First-principles data

clean GaAs(001) with the c(4×4)β reconstruction, reaction HCl(g) → Cl* + H* (dissociative adsorption) at the two atoms of one dimer (bare As and bare As), for the centre dimer of a block in a cell of 1.28 nm²
functional: transition-state theory on rev-vdW-DF2//r2SCAN+rVV10
remark: r2SCAN+rVV10 missed its lab check on barriers
log10 of the rate of crossing the barrier in s⁻¹ (from the gas at 1 Torr, per free site, 400 °C): -1.7
log10 of the rate of crossing the barrier in s⁻¹ (from the gas at 1 Torr, per free site, 550 °C): -0.8
log10 of the rate of crossing the barrier in s⁻¹ (from the gas at 1 Torr, per free site, 700 °C): -0.1

hydrogen-terminated germanium (111) with one Ge-H bond per top-layer atom, etch step (*Ge)SiHF2 + H2O(g) → *GeH + SiHF2(OH)(g) (H2O breaking the last Si-Ge back bond), computational cell spanning 1.25 nm² in the surface plane
functional: transition-state theory on rev-vdW-DF2//r2SCAN+rVV10
remark: r2SCAN+rVV10 missed its lab check on barriers
log10 of the rate of crossing the barrier in s⁻¹ (from the gas at 1 Torr, per free site, 25 °C): -11.9
log10 of the rate of crossing the barrier in s⁻¹ (from the gas at 1 Torr, per free site, 250 °C): -6.2
log10 of the rate of crossing the barrier in s⁻¹ (from the gas at 1 Torr, per free site, 600 °C): -3.0
log10 of the rate constant of crossing the barrier in s⁻¹ (from the adsorbed state, 25 °C): -4.5
log10 of the rate constant of crossing the barrier in s⁻¹ (from the adsorbed state, 250 °C): 2.4

clean Si(001)-(2×1) surface, reaction SiH3Cl(g) → SiH2Cl* + H* (dissociative adsorption) at facing atoms of two dimer rows (bare Si and bare Si), calculated in a cell of 2.36 square nanometers
functional: transition-state theory on rev-vdW-DF2//r2SCAN+rVV10
remark: r2SCAN+rVV10 missed its lab check on barriers
log10 of the rate of crossing the barrier in s⁻¹ (from the gas at 1 Torr, per free site, 400 °C): 4.0
log10 of the rate of crossing the barrier in s⁻¹ (from the gas at 1 Torr, per free site, 600 °C): 3.5
log10 of the rate of crossing the barrier in s⁻¹ (from the gas at 1 Torr, per free site, 800 °C): 3.2
log10 of the rate of crossing the barrier in s⁻¹ (from the gas at 1 Torr, per free site, 1000 °C): 3.1
log10 of the rate constant of crossing the barrier in s⁻¹ (from the adsorbed state, 400 °C): 11.8
log10 of the rate constant of crossing the barrier in s⁻¹ (from the adsorbed state, 600 °C): 11.9

bare GaN(10-10) slab, etch step *Ga + *NH2 + HF(g) → *Ga-F + NH3(g) (HF turning NH2 into NH3; once the site has reacted with 2 HF), computational cell spanning 0.99 nm² in the surface plane
functional: transition-state theory on rev-vdW-DF2//r2SCAN+rVV10
remark: not checked against measurements; the products lie above the transition state
log10 of the rate of crossing the barrier in s⁻¹ (from the gas at 1 Torr, per free site, 250 °C): -3.7
log10 of the rate of crossing the barrier in s⁻¹ (from the gas at 1 Torr, per free site, 600 °C): -0.9
log10 of the rate constant of crossing the barrier in s⁻¹ (from the adsorbed state, 25 °C): -11.8
log10 of the rate constant of crossing the barrier in s⁻¹ (from the adsorbed state, 250 °C): -0.9
log10 of the rate constant of crossing the barrier in s⁻¹ (from the adsorbed state, 600 °C): 4.9